DFT results

We ran DFT (r2SCAN) on Y2CoGe4 [Amm2] and found that its L* is 75, its a* is 1, its CIELAB b* is -1 and its C* (CIELAB color) is 2.